Simulation summary

- B1 Be7 (space group Fm-3m): DFT (PBEsol) bulk elastic modulus 133 GPa
- F6 Mn2 Ni1 (space group R3): r2SCAN+U bulk elastic modulus 52 GPa
- Se7 Zn6 (space group C2/c): r2SCAN+rVV10 bulk elastic modulus 62 GPa
- Y4C3 (space group I-43d): r2SCAN meta-GGA bulk elastic modulus 82 GPa